Relaxed structures from a DFT study of an adatom of Cl on the S face on free-standing monolayer MoSSe (Janus 2H)

They can include metastable forms and reference structures, such as a clean host or a free molecule. Learned potentials proposed many of the starting structures, and made any amorphous part.

A slab (ClMo36S36Se36, charge +2, net moment 1 μB), relaxed in r2SCAN+rVV10:
109
Lattice="19.4219 0 0 -9.7109 16.8198 0 0 0 19" pbc="T T F"
Se -0.005 1.877 6.947
Se 3.242 1.877 6.948
Se 6.474 1.868 6.948
Se 9.711 1.87 6.941
Se 12.948 1.869 6.941
Se 16.185 1.868 6.948
Se -1.621 4.674 6.944
Se 1.618 4.67 6.949
Se 4.858 4.674 6.945
Se 8.093 4.671 6.941
Se 11.329 4.672 6.94
Se 14.565 4.671 6.941
Se -3.238 7.474 6.943
Se -0.001 7.474 6.946
Se 3.237 7.474 6.946
Se 6.475 7.474 6.943
Se 9.712 7.474 6.941
Se 12.947 7.474 6.941
Se -4.855 10.275 6.944
Se -1.62 10.278 6.946
Se 1.618 10.278 6.948
Se 4.857 10.278 6.946
Se 8.092 10.275 6.944
Se 11.329 10.278 6.948
Se -6.469 13.073 6.947
Se -3.238 13.082 6.949
Se -0.001 13.082 6.946
Se 3.238 13.082 6.946
Se 6.475 13.082 6.949
Se 9.706 13.072 6.947
Se -4.846 15.885 6.947
Se -1.616 15.886 6.944
Se 1.618 15.886 6.943
Se 4.852 15.886 6.944
Se 8.082 15.885 6.947
Se -8.093 15.885 6.999
Mo 9.712 0.003 8.636
Mo 12.946 0.003 8.636
Mo -1.621 2.811 8.642
Mo 1.618 2.8 8.643
Mo 4.858 2.811 8.642
Mo 8.095 2.804 8.636
Mo 11.329 2.804 8.633
Mo 14.563 2.804 8.636
Mo -0.003 5.605 8.638
Mo 3.24 5.605 8.639
Mo 6.478 5.606 8.636
Mo 9.712 5.605 8.633
Mo 12.947 5.605 8.633
Mo 16.181 5.606 8.635
Mo -1.621 8.408 8.638
Mo 1.618 8.407 8.639
Mo 4.858 8.408 8.638
Mo 8.094 8.406 8.636
Mo 11.329 8.406 8.636
Mo 14.564 8.406 8.636
Mo -6.468 11.207 8.642
Mo -3.239 11.211 8.638
Mo -0.002 11.214 8.639
Mo 3.239 11.214 8.639
Mo 6.476 11.211 8.639
Mo 9.705 11.206 8.642
Mo -4.858 14.017 8.643
Mo -1.618 14.019 8.638
Mo 1.618 14.019 8.638
Mo 4.855 14.019 8.639
Mo 8.095 14.017 8.643
Mo -3.229 16.817 8.642
Mo 6.466 16.818 8.642
Mo 3.283 0.026 8.654
Mo 19.376 0.026 8.654
Mo 11.329 13.963 8.654
S -8.093 15.885 10.045
S -0.012 1.891 10.171
S 3.249 1.891 10.171
S 6.481 1.872 10.16
S 9.713 1.871 10.153
S 12.946 1.871 10.153
S 16.178 1.873 10.159
S -1.624 4.679 10.159
S 1.618 4.673 10.159
S 4.861 4.679 10.159
S 8.096 4.672 10.153
S 11.329 4.672 10.151
S 14.563 4.672 10.153
S -3.24 7.473 10.154
S -0.002 7.474 10.155
S 3.238 7.474 10.156
S 6.477 7.473 10.154
S 9.712 7.472 10.153
S 12.947 7.472 10.153
S -4.852 10.27 10.159
S -1.62 10.277 10.155
S 1.618 10.278 10.154
S 4.857 10.277 10.156
S 8.089 10.27 10.159
S 11.33 10.27 10.159
S -6.46 13.06 10.17
S -3.236 13.081 10.158
S 0 13.084 10.155
S 3.237 13.084 10.155
S 6.473 13.081 10.159
S 9.697 13.06 10.171
S -4.83 15.883 10.17
S -1.609 15.886 10.159
S 1.618 15.888 10.154
S 4.846 15.886 10.159
S 8.067 15.884 10.17
Cl -8.097 15.885 12.06

A slab (ClMo36S36Se36, charge +1), relaxed in r2SCAN+rVV10:
109
Lattice="19.4219 0 0 -9.7109 16.8198 0 0 0 19" pbc="T T F"
Se 3.249 1.868 6.948
Se 6.479 1.869 6.94
Se 9.711 1.87 6.936
Se 12.944 1.869 6.94
Se 16.174 1.868 6.947
Se -1.624 4.682 6.947
Se 1.624 4.681 6.948
Se 4.857 4.673 6.946
Se 8.093 4.674 6.936
Se 11.329 4.674 6.936
Se 14.565 4.672 6.946
Se -3.24 7.479 6.94
Se 0 7.475 6.945
Se 3.24 7.479 6.94
Se 6.476 7.475 6.936
Se 9.711 7.475 6.934
Se 12.946 7.475 6.936
Se -4.856 10.278 6.936
Se -1.619 10.278 6.937
Se 1.619 10.278 6.937
Se 4.857 10.278 6.936
Se 8.094 10.277 6.936
Se 11.328 10.277 6.936
Se -6.472 13.077 6.94
Se -3.237 13.081 6.937
Se 0 13.082 6.936
Se 3.238 13.081 6.937
Se 6.473 13.077 6.94
Se 9.711 13.08 6.946
Se -8.086 15.875 6.948
Se -4.855 15.885 6.945
Se -1.618 15.886 6.937
Se 1.619 15.886 6.937
Se 4.856 15.885 6.945
Se 8.087 15.875 6.948
Se 0.001 1.868 6.997
Mo 3.238 -0.001 8.641
Mo 6.478 0.001 8.632
Mo 9.711 0.001 8.628
Mo 12.945 0.001 8.632
Mo 16.184 -0.001 8.641
Mo 4.867 2.801 8.639
Mo 8.096 2.806 8.629
Mo 11.326 2.806 8.629
Mo 14.556 2.801 8.639
Mo -3.24 5.617 8.639
Mo 0 5.607 8.641
Mo 3.241 5.617 8.639
Mo 6.478 5.609 8.631
Mo 9.711 5.608 8.627
Mo 12.944 5.608 8.631
Mo -1.621 8.412 8.632
Mo 1.621 8.412 8.632
Mo 4.86 8.411 8.629
Mo 8.094 8.409 8.627
Mo 11.329 8.409 8.627
Mo 14.563 8.411 8.629
Mo -3.238 11.212 8.628
Mo 0 11.213 8.628
Mo 3.238 11.212 8.628
Mo 6.475 11.209 8.629
Mo 9.711 11.208 8.631
Mo 12.947 11.208 8.629
Mo -8.085 14.007 8.639
Mo -4.855 14.013 8.632
Mo -1.619 14.016 8.628
Mo 1.619 14.016 8.628
Mo 4.855 14.013 8.632
Mo 8.085 14.008 8.639
Mo 1.665 2.829 8.653
Mo 17.758 2.829 8.653
Mo 9.711 16.766 8.654
S 0.001 1.868 10.038
S 3.267 1.867 10.169
S 6.488 1.868 10.157
S 9.711 1.869 10.153
S 12.934 1.868 10.157
S 16.157 1.867 10.169
S -1.631 4.697 10.169
S 1.632 4.698 10.169
S 4.866 4.678 10.159
S 8.097 4.674 10.153
S 11.326 4.674 10.153
S 14.557 4.678 10.159
S -3.243 7.487 10.157
S 0 7.483 10.157
S 3.244 7.487 10.157
S 6.478 7.477 10.153
S 9.711 7.475 10.151
S 12.944 7.477 10.153
S -4.856 10.278 10.152
S -1.619 10.281 10.153
S 1.619 10.281 10.153
S 4.856 10.278 10.152
S 8.093 10.273 10.153
S 11.329 10.273 10.153
S -6.466 13.07 10.157
S -3.234 13.08 10.153
S 0 13.082 10.151
S 3.235 13.08 10.153
S 6.467 13.07 10.157
S 9.711 13.069 10.159
S -8.076 15.86 10.169
S -4.849 15.881 10.157
S -1.615 15.884 10.153
S 1.616 15.884 10.153
S 4.849 15.881 10.157
S 8.076 15.861 10.169
Cl 0.003 1.868 12.066

A slab (ClMo36S36Se36, net moment 1 μB), relaxed in r2SCAN+rVV10:
109
Lattice="19.4219 0 0 -9.7109 16.8198 0 0 0 19" pbc="T T F"
Se 0 1.872 6.721
Se 3.239 1.872 6.721
Se 6.475 1.869 6.724
Se 9.712 1.869 6.723
Se 12.949 1.869 6.723
Se 16.186 1.869 6.724
Se -1.618 4.674 6.723
Se 1.62 4.672 6.724
Se 4.857 4.674 6.723
Se 8.094 4.672 6.723
Se 11.33 4.672 6.723
Se 14.567 4.672 6.723
Se -3.236 7.476 6.723
Se 0.001 7.476 6.724
Se 3.238 7.476 6.724
Se 6.475 7.476 6.723
Se 9.712 7.475 6.723
Se 12.949 7.475 6.723
Se -4.853 10.278 6.723
Se -1.617 10.279 6.724
Se 1.62 10.279 6.724
Se 4.856 10.279 6.724
Se 8.092 10.278 6.723
Se 11.33 10.279 6.724
Se -6.471 13.08 6.721
Se -3.236 13.082 6.724
Se 0.001 13.082 6.724
Se 3.238 13.082 6.724
Se 6.475 13.082 6.724
Se 9.71 13.08 6.721
Se -8.091 15.885 6.717
Se -4.851 15.885 6.721
Se -1.616 15.885 6.723
Se 1.619 15.885 6.723
Se 4.855 15.885 6.723
Se 8.09 15.885 6.721
Mo 3.244 0.004 8.411
Mo 6.477 -0.001 8.414
Mo 9.712 0 8.414
Mo 12.948 0 8.414
Mo 16.183 -0.001 8.414
Mo 19.417 0.004 8.411
Mo -1.618 2.806 8.414
Mo 1.619 2.802 8.414
Mo 4.857 2.806 8.414
Mo 8.094 2.804 8.414
Mo 11.33 2.803 8.413
Mo 14.567 2.804 8.414
Mo -3.236 5.607 8.414
Mo 0.001 5.607 8.414
Mo 3.238 5.607 8.414
Mo 6.475 5.607 8.414
Mo 9.712 5.607 8.413
Mo 12.949 5.607 8.413
Mo -4.854 8.41 8.414
Mo -1.618 8.41 8.414
Mo 1.62 8.41 8.414
Mo 4.856 8.41 8.414
Mo 8.094 8.409 8.414
Mo 11.33 8.409 8.414
Mo -6.471 11.212 8.414
Mo -3.236 11.213 8.414
Mo 0.001 11.213 8.414
Mo 3.238 11.213 8.414
Mo 6.475 11.213 8.414
Mo 9.71 11.212 8.414
Mo -4.856 14.017 8.414
Mo -1.617 14.017 8.414
Mo 1.619 14.017 8.414
Mo 4.856 14.017 8.414
Mo 8.094 14.017 8.414
Mo 11.33 14.009 8.411
S -0.001 1.872 9.938
S 3.24 1.872 9.938
S 6.476 1.869 9.937
S 9.712 1.869 9.937
S 12.949 1.869 9.937
S 16.185 1.869 9.937
S -1.618 4.674 9.937
S 1.619 4.672 9.937
S 4.857 4.674 9.938
S 8.094 4.672 9.937
S 11.33 4.672 9.936
S 14.567 4.672 9.937
S -3.236 7.475 9.937
S 0.001 7.476 9.937
S 3.238 7.476 9.937
S 6.475 7.475 9.937
S 9.712 7.475 9.937
S 12.949 7.475 9.937
S -4.853 10.277 9.937
S -1.617 10.279 9.937
S 1.619 10.279 9.937
S 4.856 10.279 9.937
S 8.093 10.277 9.938
S 11.331 10.278 9.937
S -6.471 13.078 9.938
S -3.237 13.082 9.937
S 0.001 13.082 9.937
S 3.238 13.082 9.937
S 6.475 13.082 9.937
S 9.71 13.078 9.938
S -8.091 15.886 9.882
S -4.85 15.886 9.938
S -1.616 15.885 9.937
S 1.619 15.886 9.937
S 4.855 15.885 9.938
S 8.089 15.886 9.938
Cl -8.089 15.893 12.283

A slab (ClMo36S36Se36, net moment 1 μB), relaxed in r2SCAN+rVV10:
109
Lattice="19.4219 0 0 -9.7109 16.8198 0 0 0 19" pbc="T T F"
Se 0 1.868 6.717
Se 3.241 1.868 6.722
Se 6.476 1.868 6.724
Se 9.711 1.868 6.725
Se 12.947 1.868 6.724
Se 16.182 1.868 6.722
Se -1.619 4.675 6.722
Se 1.62 4.675 6.722
Se 4.856 4.672 6.725
Se 8.093 4.672 6.724
Se 11.33 4.672 6.724
Se 14.567 4.672 6.725
Se -3.237 7.476 6.724
Se 0 7.475 6.725
Se 3.238 7.476 6.724
Se 6.475 7.475 6.724
Se 9.711 7.475 6.724
Se 12.948 7.475 6.724
Se -4.855 10.278 6.725
Se -1.618 10.278 6.725
Se 1.619 10.278 6.725
Se 4.856 10.278 6.725
Se 8.093 10.278 6.724
Se 11.33 10.278 6.724
Se -6.473 13.081 6.724
Se -3.236 13.082 6.725
Se 0 13.082 6.725
Se 3.237 13.082 6.725
Se 6.473 13.081 6.724
Se 9.711 13.081 6.725
Se -8.09 15.882 6.722
Se -4.855 15.885 6.725
Se -1.618 15.885 6.725
Se 1.619 15.885 6.725
Se 4.856 15.885 6.725
Se 8.091 15.882 6.722
Mo 3.236 0 8.415
Mo 6.475 0 8.416
Mo 9.711 -0.001 8.416
Mo 12.948 0 8.415
Mo 16.187 0 8.415
Mo 1.625 2.806 8.412
Mo 4.858 2.802 8.415
Mo 8.093 2.803 8.415
Mo 11.33 2.803 8.415
Mo 14.565 2.802 8.415
Mo 17.798 2.806 8.412
Mo -3.237 5.608 8.415
Mo 0 5.605 8.415
Mo 3.238 5.608 8.415
Mo 6.475 5.606 8.415
Mo 9.711 5.606 8.415
Mo 12.948 5.606 8.415
Mo -4.855 8.41 8.415
Mo -1.618 8.409 8.415
Mo 1.619 8.409 8.415
Mo 4.856 8.41 8.415
Mo 8.093 8.409 8.415
Mo 11.33 8.409 8.415
Mo -6.474 11.212 8.415
Mo -3.237 11.213 8.416
Mo 0 11.213 8.416
Mo 3.237 11.213 8.415
Mo 6.474 11.212 8.415
Mo 9.711 11.212 8.415
Mo -8.09 14.014 8.415
Mo -4.855 14.016 8.416
Mo -1.618 14.016 8.416
Mo 1.619 14.016 8.416
Mo 4.856 14.016 8.415
Mo 8.091 14.014 8.415
Mo 9.711 16.812 8.412
S 0 1.869 9.882
S 3.241 1.869 9.939
S 6.476 1.868 9.939
S 9.711 1.869 9.938
S 12.947 1.868 9.939
S 16.182 1.869 9.939
S -1.62 4.674 9.939
S 1.621 4.675 9.939
S 4.857 4.672 9.938
S 8.093 4.672 9.938
S 11.33 4.672 9.938
S 14.566 4.672 9.938
S -3.237 7.476 9.939
S 0 7.474 9.938
S 3.238 7.476 9.939
S 6.475 7.475 9.938
S 9.711 7.475 9.938
S 12.948 7.475 9.938
S -4.855 10.278 9.938
S -1.618 10.278 9.939
S 1.619 10.278 9.939
S 4.856 10.278 9.938
S 8.093 10.278 9.938
S 11.33 10.278 9.938
S -6.473 13.08 9.939
S -3.237 13.082 9.939
S 0.001 13.082 9.939
S 3.238 13.082 9.939
S 6.474 13.08 9.939
S 9.711 13.081 9.938
S -8.091 15.882 9.939
S -4.856 15.885 9.938
S -1.618 15.885 9.939
S 1.619 15.885 9.939
S 4.857 15.885 9.938
S 8.091 15.882 9.939
Cl -0.02 1.879 12.283

A slab (ClMo36S36Se36, charge +1), relaxed in HSE06:
109
Lattice="19.289 0 0 -9.6445 16.7047 0 0 0 19" pbc="T T F"
Se 9.645 1.857 6.946
Se 8.038 4.642 6.945
Se 11.252 4.642 6.946
Se 6.432 7.424 6.945
Se 9.645 7.424 6.943
Se 12.858 7.423 6.945
Se -4.822 10.208 6.945
Se -1.607 10.208 6.946
Se 1.608 10.208 6.947
Se 4.823 10.208 6.945
Se 8.039 10.207 6.945
Se 11.251 10.207 6.945
Se -3.215 12.992 6.946
Se 0 12.992 6.946
Se 3.215 12.992 6.947
Se -1.607 15.777 6.947
Se 1.608 15.777 6.947
Se 0 1.856 7.022
Se 3.225 1.857 6.963
Se 6.434 1.857 6.951
Se 12.855 1.857 6.951
Se 16.064 1.857 6.963
Se -1.613 4.649 6.963
Se 1.614 4.648 6.963
Se 4.823 4.641 6.957
Se 14.467 4.64 6.957
Se -3.217 7.428 6.95
Se 0 7.423 6.957
Se 3.218 7.428 6.95
Se -6.428 12.988 6.95
Se 6.428 12.988 6.95
Se 9.645 12.991 6.957
Se -8.033 15.767 6.962
Se -4.823 15.777 6.956
Se 4.823 15.777 6.956
Se 8.033 15.768 6.963
Mo 3.216 -0.001 8.646
Mo 6.434 0.001 8.634
Mo 9.645 0 8.63
Mo 12.856 0.001 8.634
Mo 16.074 -0.001 8.646
Mo 4.834 2.782 8.643
Mo 8.041 2.786 8.631
Mo 11.249 2.786 8.631
Mo 14.455 2.781 8.643
Mo -3.218 5.58 8.643
Mo 0.001 5.569 8.647
Mo 3.219 5.58 8.643
Mo 6.434 5.571 8.633
Mo 9.645 5.569 8.628
Mo 12.856 5.57 8.633
Mo -1.61 8.355 8.634
Mo 1.611 8.355 8.634
Mo 4.826 8.354 8.631
Mo 8.039 8.352 8.628
Mo 11.251 8.351 8.628
Mo 14.463 8.354 8.631
Mo -3.215 11.136 8.629
Mo 0 11.136 8.629
Mo 3.216 11.136 8.629
Mo 6.43 11.132 8.631
Mo 9.645 11.131 8.633
Mo 12.859 11.132 8.631
Mo -8.029 13.911 8.642
Mo -4.821 13.916 8.634
Mo -1.607 13.92 8.629
Mo 1.608 13.92 8.629
Mo 4.821 13.916 8.634
Mo 8.029 13.911 8.643
Mo 1.656 2.812 8.664
Mo 17.633 2.812 8.664
Mo 9.645 16.649 8.664
S 0 1.856 10.052
S 9.645 1.856 10.147
S 8.042 4.643 10.147
S 11.248 4.643 10.147
S 6.434 7.427 10.147
S 9.645 7.424 10.145
S 12.855 7.427 10.147
S -4.822 10.208 10.147
S -1.607 10.212 10.147
S 1.608 10.212 10.147
S 4.823 10.208 10.147
S 8.037 10.203 10.147
S 11.252 10.203 10.147
S -3.212 12.99 10.147
S 0 12.992 10.145
S 3.212 12.99 10.147
S -1.604 15.775 10.147
S 1.604 15.775 10.147
S 3.25 1.854 10.168
S 6.446 1.855 10.153
S 12.844 1.855 10.153
S 16.04 1.853 10.169
S 4.834 4.647 10.154
S 14.456 4.647 10.154
S -1.623 4.672 10.168
S 1.624 4.672 10.168
S -3.222 7.438 10.153
S 0 7.434 10.153
S 3.223 7.438 10.153
S -6.421 12.979 10.152
S 6.421 12.979 10.152
S 9.645 12.979 10.154
S -8.017 15.747 10.168
S 8.018 15.747 10.168
S -4.813 15.772 10.153
S 4.814 15.771 10.153
Cl 0.001 1.858 12.057

A slab (ClMo36S36Se36, net moment 1 μB), relaxed in HSE06:
109
Lattice="19.289 0 0 -9.6445 16.7047 0 0 0 19" pbc="T T F"
Se 0 1.856 6.706
Se 3.215 1.857 6.705
Se 6.429 1.856 6.703
Se 9.645 1.856 6.7
Se 12.86 1.856 6.701
Se 16.075 1.856 6.704
Se -1.607 4.64 6.702
Se 1.607 4.639 6.704
Se 4.822 4.64 6.701
Se 8.037 4.64 6.7
Se 11.252 4.64 6.7
Se 14.467 4.64 6.701
Se -3.215 7.425 6.701
Se 0 7.424 6.701
Se 3.215 7.424 6.701
Se 6.429 7.424 6.701
Se 9.645 7.424 6.7
Se 12.859 7.424 6.7
Se -4.822 10.209 6.702
Se -1.608 10.209 6.701
Se 1.607 10.208 6.701
Se 4.822 10.208 6.702
Se 8.036 10.208 6.702
Se 11.251 10.209 6.703
Se -6.43 12.992 6.705
Se -3.216 12.993 6.703
Se 0 12.993 6.701
Se 3.215 12.992 6.702
Se 6.431 12.993 6.704
Se 9.644 12.991 6.706
Se -8.037 15.776 6.711
Se -4.822 15.777 6.705
Se -1.607 15.776 6.702
Se 1.608 15.776 6.701
Se 4.822 15.776 6.703
Se 8.036 15.776 6.706
Mo 3.222 0.004 8.391
Mo 6.432 -0.001 8.386
Mo 9.645 0 8.383
Mo 12.859 0 8.384
Mo 16.072 -0.001 8.387
Mo 19.281 0.004 8.392
Mo -1.608 2.787 8.387
Mo 1.608 2.784 8.388
Mo 4.823 2.787 8.386
Mo 8.038 2.784 8.383
Mo 11.252 2.784 8.382
Mo 14.467 2.785 8.384
Mo -3.215 5.569 8.383
Mo 0 5.569 8.385
Mo 3.215 5.568 8.384
Mo 6.43 5.568 8.383
Mo 9.645 5.568 8.382
Mo 12.859 5.568 8.382
Mo -4.822 8.352 8.383
Mo -1.607 8.353 8.383
Mo 1.607 8.352 8.383
Mo 4.822 8.352 8.383
Mo 8.037 8.351 8.383
Mo 11.252 8.352 8.383
Mo -6.428 11.134 8.386
Mo -3.215 11.136 8.384
Mo 0 11.137 8.383
Mo 3.215 11.136 8.384
Mo 6.429 11.135 8.385
Mo 9.642 11.134 8.386
Mo -4.823 13.92 8.387
Mo -1.607 13.921 8.384
Mo 1.608 13.92 8.383
Mo 4.822 13.92 8.385
Mo 8.037 13.92 8.389
Mo 11.252 13.912 8.392
S -0.003 1.863 9.906
S 3.219 1.863 9.905
S 6.432 1.857 9.901
S 9.646 1.856 9.899
S 12.859 1.857 9.899
S 16.072 1.857 9.902
S -1.609 4.643 9.901
S 1.608 4.642 9.901
S 4.824 4.643 9.9
S 8.038 4.64 9.898
S 11.252 4.64 9.898
S 14.466 4.641 9.899
S -3.215 7.425 9.899
S 0 7.425 9.9
S 3.215 7.425 9.899
S 6.43 7.424 9.899
S 9.644 7.423 9.899
S 12.859 7.424 9.899
S -4.821 10.206 9.9
S -1.607 10.208 9.899
S 1.607 10.208 9.899
S 4.821 10.208 9.9
S 8.035 10.205 9.901
S 11.252 10.206 9.901
S -6.425 12.985 9.905
S -3.213 12.992 9.901
S 0.001 12.992 9.9
S 3.214 12.992 9.9
S 6.428 12.991 9.902
S 9.64 12.985 9.906
S -8.036 15.776 9.868
S -4.814 15.776 9.905
S -1.604 15.777 9.9
S 1.608 15.777 9.899
S 4.819 15.776 9.901
S 8.029 15.776 9.906
Cl -8.029 15.788 12.3

A slab (ClMo36S36Se36, charge -1), relaxed in r2SCAN+rVV10:
109
Lattice="19.4219 0 0 -9.7109 16.8198 0 0 0 19" pbc="T T F"
Se -0.004 1.867 6.706
Se 3.237 1.867 6.716
Se 6.474 1.867 6.723
Se 9.71 1.867 6.721
Se 12.949 1.868 6.711
Se 16.193 1.868 6.705
Se -1.617 4.669 6.72
Se 1.617 4.673 6.717
Se 4.855 4.672 6.724
Se 8.092 4.671 6.726
Se 11.329 4.673 6.721
Se 14.569 4.675 6.714
Se -3.235 7.474 6.724
Se -0.001 7.473 6.725
Se 3.236 7.476 6.725
Se 6.473 7.474 6.726
Se 9.711 7.475 6.726
Se 12.949 7.477 6.723
Se -4.854 10.279 6.725
Se -1.618 10.278 6.725
Se 1.618 10.278 6.724
Se 4.854 10.278 6.722
Se 8.093 10.277 6.721
Se 11.331 10.278 6.722
Se -6.473 13.083 6.722
Se -3.237 13.081 6.724
Se 0 13.081 6.723
Se 3.238 13.083 6.719
Se 6.473 13.082 6.711
Se 9.715 13.082 6.713
Se -8.094 15.887 6.717
Se -4.857 15.885 6.723
Se -1.619 15.884 6.723
Se 1.62 15.885 6.719
Se 4.86 15.887 6.714
Se 8.094 15.892 6.703
Mo 3.234 0.001 8.41
Mo 6.473 -0.001 8.413
Mo 9.713 -0.002 8.411
Mo 12.952 0.001 8.405
Mo 16.196 0.005 8.404
Mo 19.413 0.006 8.406
Mo 1.611 2.798 8.396
Mo 4.854 2.801 8.411
Mo 8.093 2.801 8.414
Mo 11.332 2.801 8.407
Mo 14.575 2.799 8.392
Mo 17.805 2.792 8.409
Mo -3.236 5.603 8.411
Mo 0 5.603 8.412
Mo 3.235 5.606 8.412
Mo 6.473 5.605 8.416
Mo 9.712 5.605 8.414
Mo 12.95 5.606 8.408
Mo -4.854 8.409 8.414
Mo -1.618 8.409 8.415
Mo 1.617 8.409 8.415
Mo 4.854 8.411 8.415
Mo 8.092 8.41 8.414
Mo 11.331 8.41 8.414
Mo -6.474 11.214 8.413
Mo -3.236 11.213 8.414
Mo 0 11.213 8.414
Mo 3.237 11.215 8.412
Mo 6.474 11.215 8.407
Mo 9.711 11.214 8.408
Mo -8.094 14.018 8.408
Mo -4.855 14.016 8.413
Mo -1.618 14.016 8.413
Mo 1.62 14.017 8.41
Mo 4.859 14.018 8.405
Mo 8.093 14.025 8.391
S -0.011 1.861 9.94
S 3.227 1.869 9.931
S 6.471 1.867 9.936
S 9.716 1.867 9.934
S 12.96 1.869 9.926
S 16.196 1.861 9.937
S -1.618 4.661 9.934
S 1.615 4.662 9.932
S 4.852 4.669 9.935
S 8.093 4.67 9.938
S 11.334 4.668 9.932
S 14.57 4.662 9.929
S -3.236 7.471 9.936
S -0.001 7.471 9.937
S 3.235 7.473 9.937
S 6.473 7.476 9.938
S 9.712 7.475 9.937
S 12.95 7.472 9.936
S -4.856 10.279 9.937
S -1.618 10.279 9.937
S 1.619 10.28 9.936
S 4.857 10.283 9.934
S 8.092 10.284 9.932
S 11.328 10.282 9.935
S -6.477 13.085 9.934
S -3.237 13.082 9.937
S 0.002 13.083 9.935
S 3.242 13.086 9.931
S 6.481 13.091 9.926
S 9.704 13.09 9.927
S -8.102 15.89 9.931
S -4.86 15.886 9.935
S -1.617 15.885 9.935
S 1.625 15.887 9.931
S 4.866 15.89 9.926
S 8.093 15.897 9.935
Cl 17.809 0.935 12.297

A slab (ClMo36S36Se36, charge -1), relaxed in r2SCAN+rVV10:
109
Lattice="19.4219 0 0 -9.7109 16.8198 0 0 0 19" pbc="T T F"
Se 0.001 1.869 6.636
Se 16.189 1.868 6.649
Se -8.092 15.884 6.631
Se 4.858 15.885 6.649
Se 8.094 15.884 6.628
Se 3.234 1.868 6.651
Se 6.474 1.868 6.657
Se 9.711 1.867 6.66
Se 12.949 1.868 6.655
Se -1.617 4.671 6.655
Se 1.618 4.67 6.656
Se 4.855 4.673 6.658
Se 8.092 4.672 6.662
Se 11.33 4.673 6.662
Se 14.568 4.674 6.657
Se -3.236 7.476 6.661
Se 0 7.475 6.66
Se 3.236 7.475 6.661
Se 6.473 7.476 6.662
Se 9.711 7.476 6.663
Se 12.949 7.477 6.662
Se -4.855 10.28 6.661
Se -1.618 10.278 6.662
Se 1.618 10.278 6.661
Se 4.855 10.279 6.66
Se 8.092 10.278 6.658
Se 11.331 10.279 6.658
Se -6.475 13.083 6.654
Se -3.237 13.082 6.659
Se 0 13.081 6.66
Se 3.237 13.081 6.656
Se 6.477 13.082 6.651
Se 9.712 13.084 6.652
Se -4.857 15.885 6.653
Se -1.619 15.884 6.659
Se 1.619 15.884 6.657
Mo 6.472 -0.001 8.346
Mo 12.951 -0.001 8.343
Mo -1.609 2.797 8.338
Mo 1.61 2.796 8.339
Mo 4.854 2.802 8.343
Mo 8.092 2.801 8.35
Mo 11.331 2.801 8.349
Mo 14.568 2.802 8.341
Mo -3.235 5.605 8.348
Mo 0 5.604 8.347
Mo 3.236 5.604 8.348
Mo -6.475 11.215 8.348
Mo 3.237 11.214 8.349
Mo 6.475 11.215 8.346
Mo 9.711 11.214 8.343
Mo -8.093 14.029 8.338
Mo -4.857 14.017 8.345
Mo -1.619 14.016 8.349
Mo 1.62 14.016 8.348
Mo 4.858 14.017 8.342
Mo 8.094 14.031 8.336
Mo -6.485 16.813 8.335
Mo 0.001 16.817 8.349
Mo 6.487 16.813 8.331
Mo 9.71 16.816 8.326
Mo 6.472 5.606 8.351
Mo 9.711 5.606 8.352
Mo 12.95 5.606 8.35
Mo -4.854 8.411 8.351
Mo -1.617 8.41 8.351
Mo 1.618 8.41 8.351
Mo 4.854 8.411 8.351
Mo 8.092 8.411 8.351
Mo 11.33 8.412 8.351
Mo -3.236 11.214 8.35
Mo 0 11.213 8.351
S -0.001 1.845 9.868
S 3.229 1.862 9.864
S 6.469 1.866 9.87
S 9.712 1.866 9.872
S 12.955 1.866 9.867
S 16.193 1.861 9.862
S -1.614 4.662 9.868
S 1.615 4.662 9.869
S 4.852 4.667 9.871
S 8.091 4.67 9.874
S 11.332 4.67 9.873
S 14.571 4.667 9.87
S -3.235 7.473 9.873
S 0 7.472 9.872
S 3.236 7.473 9.873
S 6.473 7.476 9.874
S 9.711 7.477 9.874
S 12.95 7.476 9.874
S -4.856 10.282 9.873
S -1.618 10.279 9.874
S 1.619 10.279 9.873
S 4.857 10.283 9.872
S 8.094 10.285 9.87
S 11.328 10.284 9.871
S -6.479 13.091 9.868
S -3.24 13.084 9.871
S 0.001 13.083 9.872
S 3.241 13.085 9.869
S 6.48 13.092 9.865
S 9.711 13.093 9.865
S -8.112 15.896 9.868
S -4.866 15.886 9.866
S -1.621 15.885 9.871
S 1.623 15.885 9.869
S 4.867 15.886 9.863
S 8.112 15.896 9.867
Cl 9.665 16.634 12.372
